Calculated properties

Formula & Symmetry & Method & Pt–neighbour distance averaged over the 4 closest atoms [Å] \\
\hline
PtRu$_{2}$Zr$_{6}$Si$_{6}$ & No. 71 & r²SCAN & 2.416 \\